Calculated properties

GAM run on Ge6La2NiRh (Amm2) finished: density of states within about 0.4 eV of the Fermi level = 0.393 states/eV per atom
r²SCAN run on Al2WZn (Fmmm) finished: density of states within about 0.4 eV of the Fermi level = 0.079 states/eV per atom
LDA run on CaFH2Rb (P4/mmm), uniaxially strained by -0.8% along [100] finished: mean electronic relative permittivity = 2.932, long-wavelength refractive index (mean over directions) = 1.712
GGA-PBEsol run on ordered HgS0.2Se0.2Te0.6 (R3m) finished: shear modulus (Hill average) = 13.42 GPa, Young's modulus (Hill average) = 36.64 GPa, elastic constant C11 = 67.53 GPa, elastic constant C12 = 35.63 GPa, elastic constant C13 = 31.80 GPa, elastic constant C33 = 75.74 GPa
TM run on ClFeKO6 (P312) (remark: doubtful) finished: electron effective mass = 6.39 m_e
r²SCAN run on BrCa4ClH6 (C2/m) finished: density = 2.687 g/cm³, mean distance to the nearest neighbour = 2.405 Å, lattice constant a = 15.01 Å, lattice constant b = 3.864 Å, lattice constant c = 6.708 Å, β of the conventional cell = 116.5 °
GGA-PBEsol run on Ba2AuO2Cl (R-3m) finished: elastic constant C33 = 62.97 GPa, elastic constant C44 = 11.64 GPa, Poisson's ratio (Hill average) = 0.365, longitudinal speed of sound in a polycrystal = 3.329 km/s, transverse speed of sound in a polycrystal = 1.534 km/s, elastic Debye temperature = 175.7 K
LDA run on ordered Cd0.25Hg0.25Zn0.5S (R3m) (remark: without LO-TO splitting) finished: highest zone-center phonon = 347 cm-1